Calculated properties

According to r2SCAN, YSc4In15 [P4/mmm, No. 123] has an Im ε_inter at ħω = 0.5 eV of 39, an Im ε_inter at ħω = 0.75 eV of 20, an Im ε_inter at ħω = 1 eV of 41, an Im ε_inter at ħω = 1.25 eV of 44, an Im ε_inter at ħω = 1.5 eV of 40 and an Im ε_inter at ħω = 2 eV of 27. According to r2SCAN, BaMg9Ga3 [C2/m] has an Im ε_inter at ħω = 0.5 eV of 113, an Im ε_inter at ħω = 0.75 eV of 81, an Im ε_inter at ħω = 1 eV of 58, an Im ε_inter at ħω = 1.25 eV of 47, an Im ε_inter at ħω = 1.5 eV of 36 and an Im ε_inter at ħω = 2 eV of 21. According to r2SCAN, TiPdAl5 [P4/mmm, No. 123] has an Im ε_inter at ħω = 3 eV of 18 and an Im ε_inter at ħω = 5 eV of 9.2. According to r2SCAN, Hf2MoAl [P4/mmm, No. 123] has an Im ε_inter at ħω = 0.5 eV of 49, an Im ε_inter at ħω = 0.75 eV of 25, an Im ε_inter at ħω = 1 eV of 20, an Im ε_inter at ħω = 1.25 eV of 19, an Im ε_inter at ħω = 1.5 eV of 20 and an Im ε_inter at ħω = 2 eV of 16.